First-principles data

## Zn4S3Te (Cm), at 2 GPa
PBE results
electron effective mass: 0.16 m_e

## WMo2ReSe8 (Pmm2)
r2SCAN+rVV10 results
density of states within about 0.4 eV of the Fermi level: 0.215 states/eV per atom

## Se (Pm-3m)
PBEsol results
bulk modulus: 82 GPa
measured: Se (P3121): bulk modulus = 7.9 GPa (298 K, isothermal, crystalline)

## MoCo2 (Fd-3m)
LAK results
remark: doubtful: it includes the strain energy of another functional's geometry
formation energy: 0.16 eV/atom

## Na3LiBr4 (P-43m)
PBEsol results
remark: doubtful
hole mass (harmonic mean over directions): 1.767 m_e

## Sc5AlN6 (C2/m), +2% biaxial strain in the (001) plane
HSE06 results
theoretical smallest direct gap: 1.448 eV

## Mo2CoNiP2 (P-62m), at 6 GPa
PBE results
density of states within about 0.4 eV of the Fermi level: 0.616 states/eV per atom

## NaCl-type PaC
r2SCAN results
volume: 16.5 Å³/atom

## Ta2VMn (P2/m)
MACE-MPA-0 (machine-learned potential) results
volume: 15.3 Å³/atom

## O (P3_221)
GLLB-SC results
hole mass (harmonic mean over directions): 3.745 m_e

## TiCoGe2 (Pmn2_1)
PET-OMat-S (machine-learned potential) results
remark: without LO-TO splitting
highest zone-center phonon: 288 cm-1

## AuSbS2 (C2/m), at 1.5 GPa
r2SCAN results
density of states at the Fermi level: 0.209 states/eV per atom
mean Fermi velocity: 8.213 10⁵ m/s

## CoCu (P3m1), +1% biaxial strain in the (0001) plane
MEAM (force field) results
volume: 11.7 Å³/atom

## Ca3CdCu2O6 (P2/m)
PBE results
lattice constant a: 5.073 Å
lattice constant b: 4.064 Å
lattice constant c: 7.574 Å
density: 4.875 g/cm³
mean distance to the nearest neighbour: 2.073 Å
β of the conventional cell: 96.19 °

## WMoO5 (Amm2), +3.6% biaxial strain in the (001) plane
PBEsol results
volume: 13.8 Å³/atom

## CoAgCu3 (Imm2), -1% uniaxial strain along [010]
EAM (force field) results
remark: doubtful: it relaxed to a cell whose proportions differ from the given one's by over 8%
volume: 13.1 Å³/atom

## W6Ag (Fmmm)
PBE results
volume: 16.4 Å³/atom

## PtNi3Si4 (Pm), -1.2% biaxial strain in the (010) plane
MACE-MPA-0 (machine-learned potential) results
energy relative to the unstrained cell: 1.774 meV/atom
mean in-plane stress, positive in tension: -1.850 GPa

## AgAuSn (I4/mmm)
RPBE results
theoretical band gap: 0.00 eV

## BaFCl (P4/nmm)
PW91 results
electron effective mass: 0.57 m_e

## Sn (Pm-3m)
LDA+SOC results
remark: doubtful
density of states within about 0.2 eV of the Fermi level: 0.525 states/eV per atom

## TaMo3S8 (P-6m2), +1.5% biaxial strain in the (0001) plane
vdW-DF-cx results
volume: 18.4 Å³/atom

## ZnBi2Te4, sheet, +2.4% biaxial strain in its plane
HSE06@PBE results
ionization potential: 5.40 eV

## W3Mo5N8 (Cm)
r2SCAN results
lattice constant a: 9.991 Å
lattice constant b: 5.753 Å
lattice constant c: 5.660 Å
density: 11.67 g/cm³
mean distance to the nearest neighbour: 2.155 Å
β of the conventional cell: 90.05 °

## TiBiFe2O6 (R3), -0.75% uniaxial strain along [0001]
PBEsol results
remark: not the ground state
density of states within about 0.2 eV of the Fermi level: 0.579 states/eV per atom
spin polarisation near the Fermi level: -98.36 %
largest spin moment on one atom: 3.794 μB
energy relative to the unstrained cell: 0.281 meV/atom
uniaxial stress, positive in tension: -0.871 GPa

## CuZnTe2 (Pmc2_1)
AM05 results
density of states within about 0.2 eV of the Fermi level: 0.578 states/eV per atom

## Ca2H3AsO6 (P-62m)
r2SCAN+D3(BJ)-ATM results
formation energy: -1.80 eV/atom

## LuSc2N3 (Immm), +0.8% uniaxial strain along [001]
PBE results
lowest optical phonon at the zone centre (negative if imaginary): 158.5 cm⁻¹

## Zn7HgS8 (P3m1)
MACE-MPA-0 (machine-learned potential) results
remark: without LO-TO splitting
highest zone-center phonon: 307 cm-1

## cubic perovskite SrCoO3 (Pm-3m)
PBEsol results
density of states within about 0.2 eV of the Fermi level: 0.667 states/eV per atom
spin polarisation near the Fermi level: -74.63 %
largest spin moment on one atom: 1.772 μB
measured: ordered moment = 2.5 μB (cubic perovskite, single crystal, for Co, high-pressure synthesis)

## WMoN2 (P-3m1), -1% biaxial strain in the (0001) plane
PBE results
lattice constant a: 2.829 Å
lattice constant c: 5.786 Å
density: 12.75 g/cm³
mean distance to the nearest neighbour: 2.180 Å
shortest distance from Mo to its first shell of neighbours: 2.186 Å
longest distance from Mo to its first shell of neighbours: 2.186 Å

## SrHfCu10 (P6/mmm), -1.5% biaxial strain in the (10-10) plane
LAK results
theoretical band gap: 0.00 eV